First-principles data

[HSE06] wurtzite GaN (space group P63mc), Cd on Ga's site next to Mn on Ga's site, charge +1, spin 1, about Cs symmetry, nucleus: Ga with 4 N at 1.92 to 2.03 Å, 3.2 Å from the atom with the most spin, mean of 2 alike (remark: the isotropic part lacks core polarization): isotropic ⁶⁹Ga hyperfine coupling a = 27.0 MHz, axial ⁶⁹Ga hyperfine coupling b (A∥ = a + 2b) = 1.87 MHz